{"formula": "tetragonal Al2SrPo4", "sg": "I422", "xc": "rev-vdW-DF2", "hole effective mass m_h* harmonically averaged over directions [mₑ]": 0.204}